Calculated properties

transition-state theory on optB88-vdW//r2SCAN+rVV10 run on amorphous HfO2 with 6.7 OH per nm², reaction O-H* + Hf(OtBu)4 → O-Hf(OtBu)3* + tBuOH (Hf(OtBu)4 = tetrakis(tert-butoxo)hafnium) at a full inhibitor layer of aniline (bound by aniline + OH* → C6H6N* + H2O; 4.2 per nm²), less one molecule per cell,, 1.19 nm² cell, gas at 10 Pa (remark: not checked against measurements; a surface atom is drawn up, over an unknown barrier; an unconfirmed saddle; crowded by its periodic images; one patch of a glass that a learned potential made; with estimated vibrations) finished: Arrhenius activation energy referenced to the adsorbed state at 250 °C = 1.33 eV, log10 of the first-order rate constant for reaction of the adsorbed species, in s⁻¹, at 250 °C = -1.9
transition-state theory on optB88-vdW//r2SCAN+rVV10 run on bare W(110), reaction HfCp(NMe2)3 → C11H22HfN3* + H* (by C-H scission; HfCp(NMe2)3 = (cyclopentadienyl)tris(dimethylamido)hafnium) at a full inhibitor layer of benzaldehyde (bound by benzaldehyde → C7H5O* + ½ H2; 2.0 per nm²), 1.48 nm² cell, gas at 10 Pa (remark: not checked against measurements; an unconfirmed saddle; with estimated vibrations) finished: Arrhenius activation energy referenced to the adsorbed state at 250 °C = 0.89 eV, log10 of the first-order rate constant for reaction of the adsorbed species, in s⁻¹, at 250 °C = -0.4, decadic logarithm of the reaction probability per incident molecule at 250 °C = -10.8
transition-state theory on r2SCAN+rVV10 run on amorphous SiO2 with 4.1 OH per nm², reaction [C4H10O3P]* + Ru(tmm)(CO)3 → [C4H10O3P]Ru(tmm)(CO)2* + CO (Ru(tmm)(CO)3 = tricarbonyl(trimethylenemethane)ruthenium) at a full inhibitor layer of butylphosphonic acid (bound by BuPO3H2 + OH* → PC4H10O3* + H2O; 3.4 per nm²), less one molecule per cell,, 1.45 nm² cell, gas at 10 Pa (remark: not checked against measurements; an unconfirmed saddle; one patch of a glass that a learned potential made; the slab has a lower form; with estimated vibrations) finished: Arrhenius activation energy referenced to the adsorbed state at 250 °C = 1.68 eV, base-10 logarithm of the Arrhenius A factor for reaction from the adsorbed precursor state in s⁻¹ at 250 °C = 11.9, log10 of the first-order rate constant for reaction of the adsorbed species, in s⁻¹, at 250 °C = -4.2, common logarithm of the rate coefficient for the reverse process (per second) at 250 °C = 8.6, decadic logarithm of the reaction probability per incident molecule at 250 °C = -16.1
transition-state theory on optB88-vdW//r2SCAN+rVV10 run on clean (111) surface of copper, reaction Hf(NMe2)4 → C8H23HfN4* + H* (by C-H scission; Hf(NMe2)4 = tetrakis(dimethylamido)hafnium) at a full inhibitor layer of methanethiol (bound by MeSH → CH3S* + ½ H2; 6.1 per nm²), less one molecule per cell,, at a gas pressure of 10 Pa, in a 1.48 nm² simulation cell (remark: not checked against measurements; the inhibitors move aside, over an unknown barrier; with estimated vibrations) finished: Arrhenius activation energy referenced to the adsorbed state at 250 °C = 0.65 eV, log10 of the first-order rate constant for reaction of the adsorbed species, in s⁻¹, at 250 °C = 6.8, decadic logarithm of the reaction probability per incident molecule at 250 °C = -10.4
transition-state theory on ωB97M-V//r2SCAN+rVV10 run on a-Si3N4 surface bearing 4.3 NH2 groups and 4.3 NH groups per nm², reaction NH2* + Hacac → acac* + NH3 (Hacac = acetylacetone (enol)), at a gas pressure of 10 Pa, in a 1.16 nm² simulation cell (remark: r2SCAN+rVV10 missed its lab check on sticking probabilities; a higher saddle may lie on the way; an upper limit; its edge-sharing tetrahedra may be unusually reactive; one patch of a glass that a learned potential made; the slab has a lower form) finished: Arrhenius activation energy referenced to the adsorbed state at 250 °C = 0.88 eV, log10 of the first-order rate constant for reaction of the adsorbed species, in s⁻¹, at 250 °C = 3.1, decadic logarithm of the reaction probability per incident molecule at 250 °C = -8.0
transition-state theory on optB88-vdW//r2SCAN+rVV10 run on clean (100) surface of TiN, reaction [C2H6N]* + Ru(tmm)(CO)3 → [C2H6N]Ru(tmm)(CO)2* + CO (Ru(tmm)(CO)3 = tricarbonyl(trimethylenemethane)ruthenium) at a full inhibitor layer of bis(dimethylamino)dimethylsilane (bound by SiMe2(NMe2)2 → SiC4H12N* + C2H6N*; 1.1 per nm²), at a gas pressure of 10 Pa, in a 1.78 nm² simulation cell (remark: not checked against measurements; its electronic state is in doubt; with estimated vibrations) finished: Arrhenius activation energy referenced to the adsorbed state at 250 °C = 1.63 eV, log10 of the first-order rate constant for reaction of the adsorbed species, in s⁻¹, at 250 °C = -2.7, decadic logarithm of the reaction probability per incident molecule at 250 °C = -18.6
transition-state theory on optB88-vdW//r2SCAN+rVV10 run on clean (0001) surface of ruthenium, reaction HfI4 → HfI3* + I* at a full inhibitor layer of trimethoxy(propyl)silane (bound by Si(nPr)(OMe)3 → SiC6H15O3* + ½ H2; 1.9 per nm²), less one molecule per cell,, at a gas pressure of 10 Pa, in a 1.57 nm² simulation cell (remark: not checked against measurements; an unconfirmed saddle; with estimated vibrations) finished: Arrhenius activation energy referenced to the adsorbed state at 250 °C = 0.26 eV, log10 of the first-order rate constant for reaction of the adsorbed species, in s⁻¹, at 250 °C = 10.6, common logarithm of the rate coefficient for the reverse process (per second) at 250 °C = 12.4, lg(r_f / s⁻¹) per site, reverse reaction excluded, T = 250 °C = 3.9
transition-state theory on HSE06-D3(BJ)//r2SCAN+rVV10 run on OH-terminated amorphous Al2O3 (7.2 OH nm⁻²), reaction O-H* + MoO2Cl2 → O-MoO2Cl* + HCl at a full inhibitor layer of butyl(dimethylamino)dimethylsilane (bound by SiMe2(nBu)(NMe2) + H* → SiC6H15* + C2H7N; 2.7 per nm²), at a gas pressure of 10 Pa, in a 1.11 nm² simulation cell (remark: not checked against measurements; one patch of a glass that a learned potential made; the slab has a lower form; with estimated vibrations) finished: Arrhenius activation energy referenced to the adsorbed state at 400 °C = 1.71 eV, log10 of the first-order rate constant for reaction of the adsorbed species, in s⁻¹, at 400 °C = -1.4, common logarithm of the rate coefficient for the reverse process (per second) at 400 °C = 10.6, decadic logarithm of the reaction probability per incident molecule at 400 °C = -14.8